Calculated properties

formula  symmetry  system  functional  remark  result  observed
homogeneous gas-phase protolytic reaction between Al(C₂H₅)₃ and HCOOH producing Al(C₂H₅)₂(HCOO) and C₂H₆  -  -  CCSD(T)//ωB97X-D3(BJ)  -  Δ_rH(298 K) -226.5 kJ mol⁻¹  -
rutile GeO2  P42/mnm  N on O's site  DD-RSH-CAM  this method missed its lab check on levels  luminescence band width at room temperature for capture of a hole by the defect with charge -1 0.75 eV  -
the gas-phase dissociation Pt(acac)⁺ → Pt + acac⁺ (rearranged)  -  acac: acetylacetonato  ωB97M-V//ωB97X-D3(BJ)  not checked against measurements; a ground state's spin is unsure  E_diss at 0 K 4.02 eV  -
Hf vacancy in amorphous Hf₄₁Si₁₁N₄₈  -  averaged over sites  DFT (r2SCAN)  not checked against measurements; a learned potential made the glass; sites were chosen for an easy hop of the host's atom  formation energy referenced to bulk Hf 2.71 eV  -
gaseous Pt(PF3)2  -  name: bis(trifluorophosphine)platinum  ωB97X-D3(BJ)  -  platinum–phosphorus distance (centre to ligand) 2.186 Å; P–Pt–P angle 151 deg  -
FeB-type hafnium monosilicide  -  -  r²SCAN+rVV10//rev-vdW-DF2  -  formation energy -0.88 eV per atom  formation enthalpy -0.73719 eV/atom
CHNH* → CH* + NH* reaction on silicon-terminated PtSi(011) (axes b < a < c)  -  -  harmonic transition-state theory on r²SCAN+rVV10//rev-vdW-DF2  the same calculation in rev-vdW-DF2 missed its lab check on barriers; the surface itself rearranges  log10(k_rev/s⁻¹) at 300 °C, per site at unit coverages 0.1  -
amorphous In-Ga-Zn oxide (In:Ga:Zn = 1:3:6)  -  O atom (bonded to 2 Ga and 1 Zn at 1.81 to 1.99 Å), defect-free, quenched sample 4  HSE06 on r²SCAN geometries  such values missed their lab check; a learned potential made the glass  C_Q(¹⁷O) 5.33 MHz  -
dissociation of an isolated CHFI₂ molecule into CFI₂ and H⁻ upon capture of a free electron  -  -  B2GP-PLYP-D3(BJ)//ωB97X-D3(BJ)  not checked against measurements  thermodynamic threshold (T = 0 K) 3.42 eV  -
gas-phase reaction TiMe4 + HF → TiMe3F + CH4  -  -  r²SCAN-D4//PBE0-D3(BJ)  not checked against measurements  ΔH_rxn at 298 K -237.4 kJ mol⁻¹  -
dissociation of adsorbed MoH₂ into MoH* and H* on Si-terminated t-MoSi₂(112) (tetragonal)  -  -  harmonic transition-state theory on optB88-vdW//rev-vdW-DF2  the same calculation in rev-vdW-DF2 missed its lab check on barriers; the barrier may be too low, as DFT didn't follow the whole path  log₁₀ of the forward rate constant k_f (s⁻¹) at 200 °C 6.6; log₁₀ of the forward rate constant k_f (s⁻¹) at 300 °C 7.8; log₁₀ of the forward rate constant k_f (s⁻¹) at 400 °C 8.6; log10(k_rev/s⁻¹) at 300 °C, per site at unit coverages 6.9  -
gaseous InF3(CO)  -  name: carbonyltrifluoroindium  ωB97M-V//ωB97X-D3(BJ)  -  energy of the optimised, rearranged cation relative to the vertically ionised molecule -1.80 eV  -